PbAu2F8 (I422, #97) by r2SCAN => electron density-of-states effective mass 3.4 m₀, conduction-band effective DOS at room temperature 1.5e+20 per cm³, energy difference between the first and second conduction bands 0.00 eV, hole effective mass 2.4 m₀, hole density-of-states effective mass 3.2 m₀, effective density of states at the valence band edge at room temperature 1.5e+20 per cm³
PbAl2Se2S2 (Cccm, #66) by r²SCAN shifted to the HSE06 gap + SOC => long-wavelength index of refraction 2.64, high-frequency relative permittivity 6.97, real refractive index (589 nm) 2.93, long-wavelength birefringence 0.164, birefringence Δn at 589 nm 0.318, direct optical absorption onset E_onset at 1 μm⁻¹ 2.56 eV